DFT results

At the PBEsol level, Fe2RuPd (space group Pmmm) shows a total magnetic moment per atom of 1.1 μB/atom.
At the PBEsol level, L12 Fe3Pt (space group Pm-3m) shows a total magnetic moment per atom of 2.1 μB/atom. Measurements on Fe3Pt (Pm-3m) find a saturation moment per atom of 2.2 μB (Cu3Au (L1_2) type, ordered, extrapolated to 0 K, magnetization).
According to PBE, MnSi2 (space group Fm-3m) has a total magnetic moment per atom of 0.6 μB/atom.
According to LDA, B4Co3Fe5 (space group Cm) (-2.4% biaxial strain in the (010) plane) (remark: doubtful) has a total magnetic moment per atom of 0.7 μB/atom.
At the rev-vdW-DF2 level, CuMnSb (space group I-4m2) (+1% biaxial strain in the (100) plane) shows a total magnetic moment per atom of 0.0 μB/atom.
According to LDA, HfTi2VO8 (space group Pm) (+2.4% uniaxial strain along [100]) has a total magnetic moment per atom of 0.1 μB/atom.
At the RPBE level, Bi2FeO6Sc (space group Cm) shows a total magnetic moment per atom of 0.5 μB/atom.
At the PBE level, AlAsFe6N2 (space group I-42m) shows a total magnetic moment per atom of 0.4 μB/atom.
At the WC level, MnZn3 (space group P4/mmm) (+2.25% biaxial strain in the (100) plane) shows a total magnetic moment per atom of 0.0 μB/atom.
According to PBEsol, Fe2Ni5Pt (space group P4/mmm) (-0.5% uniaxial strain along [001]) has a total magnetic moment per atom of 1.2 μB/atom.
According to PBE, O6Pb2TaTi (space group P4/mmm) (+1% uniaxial strain along [100], other dimensions held) (remark: doubtful) has a total magnetic moment per atom of 0.1 μB/atom.
According to PBE, Fe2Ni3Pt3 (space group P4mm) (+2% biaxial strain in the (001) plane) has a total magnetic moment per atom of 1.2 μB/atom.